DFT results

When LaSeO (Cmce, #64) is calculated with HSE06@PBE, the calculated band gap is 1.2 eV.
We ran DFT-PBEsol on the (100) surface of Ga3NP2 (I-4m2) (3.6 Å film) and found that its ionization energy is 5.1 eV.
When Ba2PbSc4O9 (R-3m, #166) is calculated with MACE-MPA-0+D3(BJ) (machine-learned potential), the elastic constant C44 is 49.56 GPa, the highest zone-centre vibration of the computed cell is 717.3 cm⁻¹, the Poisson's ratio (Hill average) is 0.280, the longitudinal speed of sound in a polycrystal is 6.159 km/s, the transverse speed of sound in a polycrystal is 3.405 km/s and the elastic Debye temperature is 464.5 K.
When a Hf-on-Sc substitution in Sc4Rh7Ge6 (Im-3m, #229) (on 1 of 8 sublattice sites) is calculated with DFT-HSE06, the substitution energy is 0.3 eV.